Crystal, Space group, Functional, Incompressibility [GPa]
ordered Hg0.5Cd0.5Te, P-4m2, r2SCAN+rVV10, 43